rev-vdW-DF2//r2SCAN+rVV10 predicts that 1-dimethylamino-2-propanol adsorbed on α-cristobalite SiO2(101) with 4.9 single silanols per nm² (coverage 0.61 per nm², intact) (remark: the same calculation in r2SCAN+rVV10 missed its lab check) has an electronic adsorption energy ΔE_ads, exothermic negative of -1.15 eV.